Calculated properties

[DFT-PBE] cubic Ti4Ni4SiGe3 (P-43m, no. 215) (remark: doubtful: it includes the strain energy of another functional's geometry): ΔE_mix vs. F-43m TiNiSi and F-43m TiNiGe = 0.226 meV per atom
[MACE-MPA-0+D3(BJ) (machine-learned potential)] tetragonal Ti2Ni2SiGe (P-4m2, no. 115): ΔE_mix vs. F-43m TiNiSi and F-43m TiNiGe = -1.554 meV per atom